- BaAgZn2 [R3m], neutral Zn vacancy (V_Zn) (site 1 of 2), 32-atom cell, from the pure elements: GAM (remark: doubtful: it includes the strain energy of another functional's geometry) defect formation energy 0.1 eV
- InGa2Al3P6 [P-4m2]: r2SCAN meta-GGA lattice constant a 3.914 Å, lattice constant c 16.64 Å
- Nb3WV2C6 [Pm], neutral C vacancy (site 5 of 6), 24-atom cell, from the pure elements: r2SCAN meta-GGA defect formation energy -0.2 eV
- KNaMnH6 [F-43m]: r2SCAN meta-GGA transverse speed of sound in a polycrystal 2.423 km/s, elastic Debye temperature 342.5 K